Compound & Symmetry & Theory & Result \\
\hline
Na2BeSiO4 & P2_1/c & r2SCAN shifted to the HSE06 gap & refractive index at long wavelengths 1.56; electronic permittivity 2.43; refractive index at 589 nm 1.57; birefringence at long wavelengths 0.006; birefringence at 589 nm 0.006; Abbe number 73 \\
SrNi2Ga2 & I4/mmm & r2SCAN & volume 18.2 Å³ per atom \\